DFT results

Compound  Space group  Theory  Net moment [μB/atom]
TiMnAs  No. 62  r2SCAN  0.7
ZrNb2  P-3m1  r2SCAN  0.0
AsBrCl4  No. 215  rev-vdW-DF2  0.0
Zn2(SO4)S  No. 9  r2SCAN  0.0
Y2Tl3O2  No. 139  r2SCAN+rVV10  0.0
NaNbSi2O7·3H2O  No. 9  r2SCAN  0.0
Rb2Au3  No. 71  r2SCAN+rVV10  0.0
CsTlSeS2  No. 9  r2SCAN+rVV10  0.0
YZnSbTe  No. 160  r2SCAN+rVV10  0.0
Rb2UZrO6  P4/mmm  r2SCAN  0.0
LiAgF4  No. 15  HSE06  0.0
NaBa2RuH5  I4mm  r2SCAN  0.0
NaRhS2  No. 166  r2SCAN  0.0
KNb2O5  No. 119  PBEsol  0.0
KIn4Cl5  No. 82  r2SCAN+rVV10  0.0
KNiHg8  No. 225  r2SCAN  0.0
Cs3Li3Sb2  R-3m  r2SCAN  0.0
(HF)3(NF3)  No. 146  r2SCAN+rVV10  0.0
CaCoO3  No. 74  r2SCAN  0.5
LuYPtAg  F-43m  r2SCAN  0.0
Cs2TlH2  P4/nmm  r2SCAN  0.0
AgAuS  Cmcm  r2SCAN  0.0
BaAuSi  P-6m2  PBE  0.0
Zr4N5  No. 12  r2SCAN+rVV10  0.0
SrZnNF  No. 166  r2SCAN  0.0
LiAsP2O7  No. 14  r2SCAN  0.0
RhAl5  No. 140  r2SCAN  0.0
Tl3MoO3F3  No. 146  r2SCAN  0.0
Li3AlCl6  R3  HSE06  0.0
TaRu3C  Pm-3m  PBEsol  0.0
Ba2Sb3  No. 71  r2SCAN+rVV10  0.0
LaBi2O4Br  No. 123  r2SCAN  0.0